r2SCAN+D3(BJ)-ATM gives Ca2CdTeO6 [R3] a static ε_r of 12.2.
DFT (PBEsol) gives ZnAlAsO [Pca2_1] (remark: doubtful) a static ε_r of 15.3.
DFT (PBEsol) predicts that Mg2SnSiN4 [I-42m] (uniaxial [100] strain of -3%) has a static ε_r of 9.6.
r2SCAN+D3(BJ) gives Ba2Mg2SeS3 [Pmm2] a static ε_r of 12.5.